First-principles data

[PBE0-D3(BJ)/SMD//B3LYP-D4] the aqueous cleavage of the Si-O bond of Si(OH)-O at a corner of the cage Si4O6, whose other corners bear H (a cluster model of SiO2) by HF, 3 further explicit waters, etchant at 1 mol/L, associative path (remark: this method missed its lab check): G(reactant complex) − G(separated reactants) at 25 °C = 18.6 kJ/mol, free energy of the Si–F bond-forming transition state TS1 relative to the isolated reactants at 25 °C = 44.6 kJ/mol, ΔGIM relative to the sum of the isolated reactants (adduct intermediate, T = 25 °C) = 26.6 kJ/mol, free energy of the product complex with respect to the isolated reactants at 25 °C = -64.7 kJ/mol
[r2SCAN+rVV10] N2 adsorbed on hydroxylated monoclinic ZrO2(-111), with 4.5 bridging OH per nm², coverage 0.75 per nm², intact: E_def,surf = 0.02 eV, molecular deformation energy on adsorption = 0.00 eV, adsorbate-surface interaction energy E_int at the adsorbed geometry = -0.36 eV, ΔEc,nl on adsorption (nonlocal dispersion term) = -0.13 eV, zero-point vibrational energy difference upon adsorption = 0.04 eV, highest harmonic ν̃ of the adsorbate = 2430 cm-1
[PBE0-D3(BJ)/SMD//B3LYP-D4] water attack on a SiF3-CH2CH2SiH3 cluster representing SiC or SiCO with Si–C bond rupture in aqueous medium, associative pathway in pure water, 3 extra explicit H2O (remark: this method missed its lab check): G(reactant complex) − G(separated reactants) at 25 °C = 22.2 kJ/mol, Gibbs free energy of the first transition state (Si-O bond formation and 2 H transfers) relative to the separated reactants at 25 °C = 55.7 kJ/mol, ΔGIM relative to the sum of the isolated reactants (adduct intermediate, T = 25 °C) = 32.3 kJ/mol, TS2 free energy relative to the reactants at infinite separation (Si-C breaking, transfer of 3 H, T = 25 °C) = 141.8 kJ/mol, free energy of the product complex with respect to the isolated reactants at 25 °C = -56.3 kJ/mol
[B2GP-PLYP-D3(BJ)//ωB97X-D3(BJ)] the gas-phase ion-pair formation e⁻ + Mo(NtBu)2F2 → Mo(NtBu)F2⁻ + NtBu⁺ (rearranged) + e⁻ (remark: not checked against measurements): reaction threshold energy from thermochemistry at 0 K = 9.89 eV
[RPBE-D3//r2SCAN+rVV10] SiH2I2 on Si(111) terminated by one H atom per surface Si atom, non-dissociative adsorption, θ = 0.87 nm⁻² (remark: not checked against measurements): E_slab+ads − E_slab − E_ads,free = -0.35 eV
[detailed balance with unit sticking on rev-vdW-DF2] CH4* on Ir(111) (remark: this method missed its lab check on binding energies): log10 of the thermal desorption rate constant k_des in s⁻¹ at 200 °C = 11.4, log10 of the thermal desorption rate constant k_des in s⁻¹ at 300 °C = 11.5, log10 of the thermal desorption rate constant k_des in s⁻¹ at 400 °C = 11.5
[transition-state theory on r2SCAN+rVV10] pristine Mo(110), reaction Mo(NtBu)2(NMe2)2 → Mo(NtBu)2(NMe2)* + NMe2* (Mo(NtBu)2(NMe2)2 = bis(tert-butylimido)bis(dimethylamido)molybdenum) at a full inhibitor layer of aniline (bound by aniline → C6H6N* + ½ H2; 2.6 per nm²), supercell area 1.54 nm², p_gas = 10 Pa (remark: not checked against measurements; from a constrained structure, not a true saddle; with estimated vibrations): lg(A/s⁻¹) for the forward reaction of the adsorbed reactant, T = 250 °C = 8.5, base-10 logarithm of the unimolecular rate constant from the adsorbed state in s⁻¹ at 250 °C = -24.0
[RPBE] Cu self-adatom on Cu(100) in the presence of 0.25 ML N (remark: not checked against measurements; the added element's arrangement is assumed): activation energy for adatom hopping along the easiest direction = 0.692 eV
[r2SCAN] substitutional chlorine impurity (Cl_O) in amorphous In-Ga-Zn-O of composition In:Ga:Zn = 4:2:3, O site originally coordinated by three In at 2.10, 2.11 and 2.18 Å, Fermi level at the CBM, relative to ½Cl2 and ½O2 (remark: a learned potential made the glass; not checked against measurements; one site in one model; may include the glass's own relaxation): energy of formation for charge state +1 = 0.84 eV
[vdW-DF2] aniline adsorbed on bare RuAl(110), non-dissociative adsorption, θ = 1.00 nm⁻² (remark: the same calculation in r2SCAN+rVV10 missed its lab check): E_slab+ads − E_slab − E_ads,free = -0.95 eV
[HSE06//r2SCAN+rVV10] initially bare MgO(100) with 2.8 O per nm² removed and 2 Cl put in place of each, reaction O(surface) + 2 HCl(g) → 2 Cl(surface) + H2O(g), lateral cell area of 1.41 nm² (remark: not checked against measurements; a rebuilt layer, which a real surface needn't reach): average reaction energy from zero to this coverage = -1.06 eV, average reaction energy from 0.7 per nm² to this coverage = -1.16 eV
[HSE06 (relaxed in HSE06)] interstitial O2 in amorphous InGaZnO_x (In:Ga:Zn = 1:3:2) (remark: a learned potential made the glass; not checked against measurements, and a related check on crystals missed): standard deviation over sites beside voids of the effective correlation energy U = 0.41 eV
[HSE06 on r2SCAN geometries] amorphous In-Zn oxide (In:Zn = 5:1), In atom (bonded to 6 O; 3.26 Å from the defect) at interstitial H (charge +1; as a hydroxyl; nearest metals In at 2.4 Å, Zn at 2.5 Å, In at 2.6 Å, Zn at 2.9 Å and In at 3.2 Å) (remark: such values missed their lab check, which had only other elements; a learned potential made the glass): ¹¹⁵In nuclear quadrupole coupling constant (C_Q) = -193 MHz
[r2SCAN] substitutional F at the O site in low-density amorphous InGaZnO4 (ρ = 4.75 g/cm³), O site with Zn–O = 2.06 Å and In–O = 2.07, 2.09 Å before defect formation (remark: a learned potential made the glass; not checked against measurements; one site in one model): energy of the oxygen vacancy filling reaction with half a molecule of F2 (defect charge 0 unfilled and +1 filled, Fermi level at the conduction band minimum, negative if favoured) = -3.63 eV, energy of the oxygen vacancy filling reaction with half a molecule of F2 (defect charge +2 unfilled and +1 filled, Fermi level at the conduction band minimum, negative if favoured) = -4.26 eV
[transition-state theory on HSE06-D3(BJ)//r2SCAN+rVV10] adsorbate-free amorphous Al2O3, reaction Ru(EtCp)2 → Ru(EtCp)* + EtCp* (Ru(EtCp)2 = bis(ethylcyclopentadienyl)ruthenium), supercell area 1.11 nm², p_gas = 10 Pa (remark: r2SCAN+rVV10 missed its lab check on sticking probabilities; includes a rearrangement of the surface; one patch of a glass that a learned potential made; the saddle covers only part of the step): Ea(from adsorbed state, 250 °C) in the Arrhenius rate law = 2.24 eV, base-10 logarithm of the unimolecular rate constant from the adsorbed state in s⁻¹ at 250 °C = -7.8, log10 of the site-normalised forward rate (s⁻¹) at 250 °C, reverse step neglected = -7.8
[r2SCAN] In-Ga-Zn oxide (amorphous, 2:1:1 metal atomic ratio), 12 non-hydroxyl O atoms (those within 4 Å of the defect) at interstitial H (charge +1; as a hydroxyl; nearest metals Ga at 2.3 Å, Zn at 2.5 Å, In at 2.7 Å, Ga at 2.7 Å and Zn at 2.8 Å) (remark: not checked against measurements; a learned potential made the glass; without the cell's charged background, about 0.2 eV higher per unit of positive charge): site-averaged initial-state O 1s CLBE shift relative to the same sites without the defect = 0.16 eV
[r2SCAN on rescaled PBEsol geometries] cobalt aluminide (CoAl) (Pm-3m, no. 221), free-standing 1.27 nm thick (100) film, 9 atomic planes, top and bottom surfaces terminated by aluminum (remark: this method missed its lab check on elements' work functions): WF = 3.71 eV
[LAK ΔSCF on r2SCAN geometries] In-Ga-Zn oxide (amorphous, 3:1:2 metal atomic ratio), O atom (neighbours Ga at 1.85 Å (which has 4 O), Zn at 1.94 Å (4 O), In at 2.06 Å (5 O)), quenched sample no. 3, free of defects (remark: not checked against measurements; a learned potential made the glass): ΔBE(O 1s) relative to the O mean in the defect-free film = 0.46 eV
[LAK with a full core hole on r2SCAN geometries] amorphous In-Ga-O with In:Ga = 1:1, O atom (neighbours Ga at 1.83 Å (which has 4 O), Ga at 1.86 Å (4 O), Ga at 1.96 Å (5 O)), pristine structure from quench run 3, 1 eV line broadening, absolute energy scale set by the measured peak of ZnO (remark: such values missed their lab check; a learned potential made the glass): O K-edge onset energy (σ = 0.25 Mb) = 533.05 eV, O K-edge XAS centroid (528–548 eV) = 538.66 eV, energy position of peak 1 of 2 in the O K-edge X-ray absorption near-edge structure = 535.6 eV, position of the 2nd of 2 oxygen K-edge absorption peaks = 543.2 eV
[PBEsol on r2SCAN geometries] Nb (Im-3m), Si migration by the interstitial mechanism (remark: the same calculation in r2SCAN missed its lab check): maximum saddle-point energy along the path, referenced to the guest atom on a substitutional site = 3.13 eV
[r2SCAN+rVV10] one O2 molecule on free-standing graphene with a six-atom hole (one ring) whose 6 rim atoms are replaced by O, in its well within the opening: in-plane dilation Δr of the opening, as the mean displacement of the closest atoms away from the guest = 0.00 Å, maximum atomic displacement Δr_max within the membrane = 0.02 Å, total magnetization = 2 μ_B
[r2SCAN+rVV10] one Ga atom on free-standing graphene with a six-atom hole (one ring) whose 6 rim atoms are replaced by O, where it lands, in a periodic sheet of 66 atoms: Φ (atom side) = 3.14 eV
[transition-state theory on r2SCAN+rVV10] fluorine-functionalized amorphous SiO2 at a coverage of 4.1 F/nm², reaction RuO4 → RuO4 (which only trades O with the surface, and is left with no bond to it), supercell area 1.45 nm², p_gas = 10 Pa (remark: this method missed its lab check on sticking probabilities; one patch of a glass that a learned potential made; the slab has a lower form; with estimated vibrations): Ea(from adsorbed state, 250 °C) in the Arrhenius rate law = 2.31 eV, lg(A/s⁻¹) for the forward reaction of the adsorbed reactant, T = 250 °C = 11.1, base-10 logarithm of the unimolecular rate constant from the adsorbed state in s⁻¹ at 250 °C = -11.1, log10 of the fraction of impinging molecules that react at 250 °C = -22.4
[r2SCAN+rVV10] a free-standing (100) film of 8 cation layers cut from tetragonal (P42/nmc) HfO2, indexed on a 3.6 × 3.6 × 5.2 Å cell, with 1 × (O replaced by 2 F) on each face per 37 Å² cell (remark: not checked against measurements; it may have no barrier to the lower form; only metastable): surface formation energy (mean of both faces, relative to the crystal and free HF and H2O at 0 K) = 0.62 J/m², ΔE vs. bulk m-phase (P21/c) and free HF and H2O at 0 K = 305.9 meV per cation, relative energy (vs. this slab's lowest-energy structure found) = 57 meV per cation, absolute difference in E_vac between the top and bottom surfaces = 0.63 eV